| compound | space group | case | method | remark | result |
|---|---|---|---|---|---|
| MoW₃S₇Te | No. 156 | - | r²SCAN+D3(BJ) | - | unit-cell edge length a 3.209 Å; c lattice constant 25.23 Å |
| CuSrO₄ | No. 2 | (001) surface plane, slab thickness = 6.1 Å | DFT (r2SCAN) | doubtful: the gap is so narrow that the bands may be crossed or inverted | calculated band gap Eg 0.02 eV |
| GaI2 | C2 | (100) surface, 20.6 Å film | DFT-PBEsol | - | CBM depth below vacuum 4.04 eV |
| PtSSe | No. 164 | two-dimensional (2D) nanosheet, 4 layers thick | rVV10 | - | ionization energy 4.64 eV |
| SrIrGaO6 | P312 | - | DFT (r2SCAN) | - | ΔEf -1.58 eV/atom |
| CaCu2S2 | P-3m1 | - | hybrid DFT (HSE06) | - | cell volume per atom 17.5 Å³ per atom |
| CoCr₂B₂ | No. 127 | - | HISS | doubtful: the cells may be in different spin or electronic states, so their differences needn't come from the stated change | DOS within ~0.4 eV of EF 0.250 states/eV per atom; degree of spin polarisation around EF 19.78 %; largest single-site spin moment (m_max) 2.207 Bohr magnetons |
| AgNi₆S₈ | No. 148 | Cl_S defect (next to 1 Ag and 3 Ni), 1 out of 16 | PET-MAD-S 1.6 (machine-learned potential) | - | substitution energy -0.13 eV |
| HfSnPt2S8 | P1 | neutral S-on-Pt antisite (site 2 of 2), 24-atom cell, from the pure elements | DFT (LDA) | doubtful: it includes the strain energy of another functional's geometry | energy of formation 2.22 eV |
| AgPt₂Mg₄ | No. 166 | (0001) surface plane, slab thickness = 14.2 Å | DFT (r2SCAN) | - | DOS within ~0.2 eV of EF 0.350 states/eV per atom |
| TiRhAs | P31m | neutral Rh vacancy, 27-atom cell, from the pure elements | rev-vdW-DF2 | doubtful: it includes the strain energy of another functional's geometry | energy of formation 0.75 eV |
| cubic BaSnO3 | Pm-3m | Ti substituting for Ba, 1 in 7 | DFT-PBEsol | doubtful: the moment doesn't fit the electron count, so bands are partly filled on this k-mesh | total spin moment ms of the cell 1.037 Bohr magnetons; largest single-site spin moment (m_max) 0.664 Bohr magnetons |